Simulation summary

Q: What does r2SCAN give for Fe1 La2 O6 Zn1 (space group R3̄, #148) (remark: doubtful)?
A: The volume is 12 Å³ per atom.

Q: What does PBEsol give for chalcopyrite BeGeN₂?
A: The volume is 9 Å³ per atom.

Task: estimate the PET-OMat-S (machine-learned potential) result for MgCd2HgTe4 (space group Pm) (at 4 GPa).
Answer: volume 33 Å³ per atom

Q: What does HSE06 give for F1 Lu1 Te1 (space group R3̄m, #166)?
A: The volume is 23 Å³ per atom.